Computed values

At the vdW-DF3-opt2 level, YBiO4 (C2/c) shows a m_h* (harmonic average over directions) of 3.491 m₀.